Simulation summary

| Compound | Symmetry | Case | Theory | Remark | Result |
|---|---|---|---|---|---|
| C on Si's site with added H near the interface of nitrided SiO2 on the polar faces of 4H-SiC | - | 5.8 Å into the 4H-SiC from interface 1, the Si face, (0001), of 4H-SiC against nitrided SiO2 | HISS | one site in one model; not checked against measurements | passivation energy E_pass vs. H2 molecules at E_F = E_v + E_g/2 of 4H-SiC (exothermic if negative) 0.05 eV |
| barium zirconate | Pm-3m, no. 221 | cubic perovskite, uniaxial tension along [100], lateral stresses relaxed | r2SCAN | past the first instability in r2SCAN | d(Zr–O) of the most stretched bond at tensile strain ε = 5% 2.208 Å; d(Zr–O) of the most stretched bond at tensile strain ε = 7.5% 2.260 Å; d(Zr–O) of the most stretched bond at tensile strain ε = 10% 2.313 Å; d(Zr–O) of the most stretched bond at tensile strain ε = 12.5% 2.366 Å; d(Zr–O) of the most stretched bond at tensile strain ε = 15% 2.418 Å; d(Zr–O) of the most stretched bond at tensile strain ε = 17.5% 2.471 Å |
| decomposition of CH3CH2OH* to CH3CHOH* + H* on the (110) surface of molybdenum precovered with ethylbenzene at 1.7 molecules per square nanometer | - | 1.75 nm² cell, PhEt: ethylbenzene | harmonic transition-state theory on RPBE//rev-vdW-DF2 | the search may have missed a lower arrangement of the layer; the reactant is unbound in this method, so this means little | log10 of the rate constant of the forward reaction in s⁻¹ at 200 °C 1.6; log10 of the rate constant of the forward reaction in s⁻¹ at 300 °C 3.4; log10 of the rate constant of the forward reaction in s⁻¹ at 400 °C 4.6 |
| one Br atom on free-standing monolayer 1H-MoS2 with one S vacancy in the upper face | - | where it lands from above | HSE06-D3(BJ) on r2SCAN+rVV10 geometries | - | net magnetic moment 1 Bohr magnetons; calculated Γ-point band gap (80-atom sheet supercell) 1.04 eV |
| Ge(SiH3)3-SiH3 + OH⁻ + N(CH3)4⁺ reaction (aqueous, Ge-Si cleavage, SiGe cluster model) | - | direct reaction with 1 M pre-associated etchant without forming an adduct, 3 extra explicit solvent waters | ωB97M-V/C-PCM//B3LYP-D4 | this method missed its lab check; ωB97M-V's barriers for Ge and SiGe are far above those from measured etch rates | maximum Gibbs energy rise from the reactants or any minimum to a later transition state at 25 °C 125.3 kJ/mol; log10 of the per-bond transition state theory rate in s⁻¹ at 25 °C with 1 M preformed etchant complex -9.2 |
| pyridine adsorbed on fluorinated hexagonal La2O3(0001), with 15.0 F per nm² | - | molecularly adsorbed at 0.83 per nm² | RPBE-D3//r2SCAN+rVV10 | not checked against measurements; one of several forms of this termination; the surface is metastable, as it has a lower form | energy of adsorption, negative when adsorption is favorable -0.91 eV |
| the reaction N2H4* → NH2NH* + H* on Ir(111) precovered with 2.9 PF3 per nm² | - | 1.03 nm² cell | r2SCAN+rVV10//rev-vdW-DF2 | not checked against measurements | surface reaction energy ΔE, each adsorbate in its own cell -0.29 eV |
| amorphous multicomponent oxide with In, Ga and Zn cations in a mole ratio of 2:3:1 | - | O atom (bonded to 2 In and 1 Ga; 3.11 Å from the defect) at an O vacancy holding one H (charge -1; as H on metal; the missing O was bonded to 1 In and 2 Ga; nearest metals In at 1.8 Å, Ga at 1.8 Å, Ga at 2.4 Å, Zn at 2.8 Å and In at 2.9 Å) | r2SCAN | not checked against measurements; a learned potential made the glass; metals trap two of the electrons, and in HSE06 such forms are almost never as stable as charge +1; without the cell's charged background, about 0.2 eV higher per unit of positive charge; with the core hole its sign may differ | initial-state O 1s core-level binding energy shift relative to the O average in the defect-free film -0.45 eV; O 1s binding energy shift in the initial-state approximation, relative to the same atom without the defect -0.06 eV |
| H–Si(100)(2×1) with one Si–H bond per dimer atom | - | band of the C-C stretch of CH3 bonded to C (the highest in wavenumber of 3 such; 3 modes per cell) at the reacting site after the step Si-H* + Hf(NEt2)4 → Si-Hf(NEt2)3* + HNEt2, 1.2 nm² surface cell | PBEsol | the product may have lower forms | mean bond distance of the stretching bonds 1.519 Å |
| monoclinic (P21/c) Hf0.75Zr0.25O2 with Al on 12.5% of the cation sites and compensating vacancies on 3.12% of the O sites | - | stress-free, one quasi-random Hf21Zr7Al4O62 cell | HSE06 on r2SCAN+rVV10 geometries | not checked against measurements | total energy difference with respect to the polar Pca2_1 polymorph -72.7 meV per formula unit |
| diffusive transport of ruthenium along the Cu(111)/TiN(111) coincidence interface (TiN terminated by Ti) | - | commensurate 4:3 interface supercell, rotated 30°, TiN strained -2.4%/-2.4% | PBEsol | the same calculation in r2SCAN missed its lab check; an idealized interface; may depend on the cell's width | solute segregation energy from the preferred site in bulk copper (negative for binding) -0.92 eV |
| HfZrO4 | Pc | Ga on Hf's site next to Ti on Hf's site, polar orthorhombic phase, Hf and Zr in alternate (001) planes, charge -1, atom: O with 1 Ti at 1.80 Å, 1 Zr at 2.19 Å and 1 Ga at 2.35 Å, 1.8 Å from the defect | r2SCAN | - | ground-state partial charge on oxygen from Bader analysis -1.18 e; defect-induced change in the Bader charge on oxygen 0.15 e |